rev-vdW-DF2 gives PO on Mo(110) a net Bader charge on the adsorbate of -1.08 e, a work function change on adsorption (one adsorbate per 1.12 nm²) of 0.14 eV and a highest harmonic wavenumber of the adsorbate of 517 cm-1.
r²SCAN+rVV10 gives AlMe2(OiPr) adsorbed on Ru(0001), with a full layer of H in fcc hollows (intact molecule, surface coverage 0.99 nm^-2) (remark: at best metastable, as a reacted form is lower in r2SCAN+rVV10) a net Bader charge on the adsorbate of 0.02 e and a work function change on adsorption of -0.11 eV.
r²SCAN+rVV10 predicts that MgCp2 adsorbed on bare Ir(111) (coverage 0.98 per nm², intact) (remark: partly dissociated, with a bond stretched by over 18%) has a net Bader charge on the adsorbate of 0.82 e and a work function change on adsorption of -1.70 eV.
r²SCAN+rVV10 gives GaMe3 adsorbed on Si(111), with one Cl on each top Si atom (intact molecule, surface coverage 0.87 nm^-2) a net Bader charge on the adsorbate of 0.01 e and a vacuum level shift on adsorption of 0.03 eV.